Calculated properties

LAK ΔSCF on r2SCAN geometries run on amorphous indium zinc oxide with an atomic In:Zn ratio of 1:5, hydroxyl's O at interstitial H (charge +1) (remark: a learned potential made the glass; most sites include a lasting rearrangement of the glass) finished: scatter (1σ) of the core-level O 1s binding-energy shift (over 8 sites) = 0.43 eV
r2SCAN ΔSCF run on amorphous In-Zn oxide (In:Zn = 1:1), hydroxyl's O at interstitial H (charge +1) (remark: a learned potential made the glass; some sites aren't minima in HSE06; most sites include a lasting rearrangement of the glass) finished: scatter (1σ) of the core-level O 1s binding-energy shift (over 15 sites) = 0.48 eV
r2SCAN ΔSCF run on amorphous Ga-Zn oxide (Ga:Zn = 5:1), O atom (of those within 4 Å) whose 1s level changes most at interstitial H (charge -1) (remark: not checked against measurements; a learned potential made the glass; some sites include a lasting rearrangement of the glass; most sites probably have a lower form) finished: scatter (1σ) of the core-level O 1s binding-energy shift (over 8 sites) = 0.24 eV
r2SCAN ΔSCF run on In-Ga-Zn oxide (amorphous, 2:1:2 metal atomic ratio), O atom (of those within 4 Å) whose 1s level changes most at an O vacancy (charge +2) (remark: not checked against measurements; a learned potential made the glass; some sites include a lasting rearrangement of the glass) finished: scatter (1σ) of the core-level O 1s binding-energy shift (over 16 sites) = 0.50 eV
r2SCAN ΔSCF run on amorphous gallium zinc oxide with an atomic Ga:Zn ratio of 1:1, hydroxyl's O at interstitial H (charge +1) (remark: a learned potential made the glass; some sites include a lasting rearrangement of the glass) finished: scatter (1σ) of the core-level O 1s binding-energy shift (over 7 sites) = 0.41 eV
LAK ΔSCF on r2SCAN geometries run on amorphous indium gallium oxide with an atomic In:Ga ratio of 1:1, hydroxyl's O at interstitial H (charge +1) (remark: a learned potential made the glass; some sites include a lasting rearrangement of the glass) finished: scatter (1σ) of the core-level O 1s binding-energy shift (over 16 sites) = 0.39 eV
LAK ΔSCF on r2SCAN geometries run on amorphous In-Ga-Zn oxide (In:Ga:Zn = 1:4:1), O atom (of those within 4 Å) whose 1s level changes most at interstitial H (charge -1) (remark: not checked against measurements; a learned potential made the glass; some sites include a lasting rearrangement of the glass; most sites probably have a lower form) finished: scatter (1σ) of the core-level O 1s binding-energy shift (over 8 sites) = 0.51 eV
HSE06 ΔSCF on r2SCAN geometries run on non-crystalline InGaZnO₄ formed by cooling at 270 kelvin per picosecond, hydroxyl's O at interstitial H (charge -1; with two electrons trapped on metals) (remark: a learned potential made the glass; some sites may ionize in a larger cell; some sites aren't minima in HSE06; most sites include a lasting rearrangement of the glass; most sites are probably less stable than at charge +1) finished: scatter (1σ) of the core-level O 1s binding-energy shift (over 32 sites) = 0.55 eV
LAK ΔSCF on r2SCAN geometries run on amorphous indium gallium oxide with an atomic In:Ga ratio of 3:1, hydroxyl's O at an O vacancy holding two H (charge +2) (remark: a learned potential made the glass; some sites include a lasting rearrangement of the glass) finished: scatter (1σ) of the core-level O 1s binding-energy shift (over 4 sites) = 0.49 eV
HSE06 ΔSCF on r2SCAN geometries run on In-Ga-Zn oxide (amorphous, 1:3:2 metal atomic ratio), O atom (of those within 4 Å) whose 1s level changes most at an O vacancy (charge +2) (remark: not checked against measurements; a learned potential made the glass; some sites include a lasting rearrangement of the glass) finished: scatter (1σ) of the core-level O 1s binding-energy shift (over 19 sites) = 0.49 eV
r2SCAN ΔSCF run on In-Ga-Zn oxide (amorphous, 5:1:6 metal atomic ratio), O atom (of those within 4 Å) whose 1s level changes most at an O vacancy holding one H (charge +1) (remark: not checked against measurements; a learned potential made the glass; some sites include a lasting rearrangement of the glass) finished: scatter (1σ) of the core-level O 1s binding-energy shift (over 12 sites) = 0.33 eV
LAK ΔSCF on r2SCAN geometries run on amorphous In-Zn oxide (In:Zn = 5:1), hydroxyl's O at interstitial H (charge +1) (remark: a learned potential made the glass) finished: scatter (1σ) of the core-level O 1s binding-energy shift (over 8 sites) = 0.34 eV
HSE06 ΔSCF on r2SCAN geometries run on In-Ga-Zn oxide (amorphous, 2:1:3 metal atomic ratio), O atom (of those within 4 Å) whose 1s level changes most at an O vacancy holding one H (charge -1; with two electrons trapped on metals) (remark: not checked against measurements; a learned potential made the glass; some sites may ionize in a larger cell; some sites include a lasting rearrangement of the glass; most sites are probably less stable than at charge +1) finished: scatter (1σ) of the core-level O 1s binding-energy shift (over 6 sites) = 0.49 eV
r2SCAN ΔSCF run on In-Ga-Zn oxide (amorphous, 5:1:3 metal atomic ratio), O atom (of those within 4 Å) whose 1s level changes most at an O vacancy holding one H (charge +1) (remark: not checked against measurements; a learned potential made the glass; some sites aren't minima in HSE06; some sites include a lasting rearrangement of the glass) finished: scatter (1σ) of the core-level O 1s binding-energy shift (over 12 sites) = 0.37 eV
HSE06 ΔSCF on r2SCAN geometries run on amorphous In-Zn oxide (In:Zn = 1:3), hydroxyl's O at interstitial H (charge +1) (remark: a learned potential made the glass; some sites include a lasting rearrangement of the glass) finished: scatter (1σ) of the core-level O 1s binding-energy shift (over 15 sites) = 0.34 eV
LAK ΔSCF on r2SCAN geometries run on In-Ga-Zn oxide (amorphous, 2:1:1 metal atomic ratio), hydroxyl's O at an O vacancy holding two H (charge +2) (remark: a learned potential made the glass; some sites include a lasting rearrangement of the glass) finished: scatter (1σ) of the core-level O 1s binding-energy shift (over 7 sites) = 0.39 eV
HSE06 ΔSCF on r2SCAN geometries run on amorphous indium zinc oxide with an atomic In:Zn ratio of 1:2, hydroxyl's O at interstitial H (charge +1) (remark: a learned potential made the glass; some sites aren't minima in HSE06; some sites include a lasting rearrangement of the glass) finished: scatter (1σ) of the core-level O 1s binding-energy shift (over 8 sites) = 0.42 eV
r2SCAN ΔSCF run on In-Ga-Zn oxide (amorphous, 2:2:1 metal atomic ratio), O atom (of those within 4 Å) whose 1s level changes most at interstitial H (charge -1) (remark: not checked against measurements; a learned potential made the glass; some sites aren't minima in HSE06; some sites include a lasting rearrangement of the glass; most sites probably have a lower form) finished: scatter (1σ) of the core-level O 1s binding-energy shift (over 32 sites) = 0.44 eV
HSE06 ΔSCF on r2SCAN geometries run on In-Ga-Zn oxide (amorphous, 1:3:6 metal atomic ratio), O atom (of those within 4 Å) whose 1s level changes most at an O vacancy holding one H (charge -1; with two electrons trapped on metals) (remark: not checked against measurements; a learned potential made the glass; some sites may ionize in a larger cell; some sites aren't minima in HSE06; some sites include a lasting rearrangement of the glass; most sites are probably less stable than at charge +1) finished: scatter (1σ) of the core-level O 1s binding-energy shift (over 12 sites) = 0.46 eV
LAK ΔSCF on r2SCAN geometries run on amorphous In-Ga-Zn oxide (In:Ga:Zn = 4:1:1), O atom (of those within 4 Å) whose 1s level changes most at interstitial H (charge -1) (remark: not checked against measurements; a learned potential made the glass; some sites aren't minima in HSE06; some sites include a lasting rearrangement of the glass; most sites probably have a lower form) finished: scatter (1σ) of the core-level O 1s binding-energy shift (over 16 sites) = 0.40 eV
HSE06 ΔSCF on r2SCAN geometries run on In-Ga-Zn oxide (amorphous, 3:1:2 metal atomic ratio), hydroxyl's O at interstitial H (charge -1; with two electrons trapped on metals) (remark: a learned potential made the glass; most sites may ionize in a larger cell; some sites aren't minima in HSE06; some sites include a lasting rearrangement of the glass; most sites are probably less stable than at charge +1) finished: scatter (1σ) of the core-level O 1s binding-energy shift (over 20 sites) = 0.52 eV
LAK ΔSCF on r2SCAN geometries run on In-Ga-Zn oxide (amorphous, 1:1:2 metal atomic ratio), O atom (of those within 4 Å) whose 1s level changes most at interstitial H (charge -1) (remark: not checked against measurements; a learned potential made the glass; some sites include a lasting rearrangement of the glass; most sites probably have a lower form) finished: scatter (1σ) of the core-level O 1s binding-energy shift (over 21 sites) = 0.34 eV